First-principles data

amorphous SiO₂ surface with an OH density of 4.1 nm⁻², reaction O-H* + Ru(EtCp)2 → O-Ru(EtCp)* + EtCpH (Ru(EtCp)2 = bis(ethylcyclopentadienyl)ruthenium) at a full inhibitor layer of benzotriazole (bound by benzotriazole + OH* → C6H4N3* + H2O; 2.1 per nm²), less one molecule per cell,, 1.45 nm² cell, gas at 10 Pa; transition-state theory on r²SCAN+rVV10 (remark: not checked against measurements; one patch of a glass that a learned potential made; the reference layer relaxed to a lower form; the slab has a lower form; with estimated vibrations); log10 A (s⁻¹) for desorption of the gaseous product at 250 °C: 17.9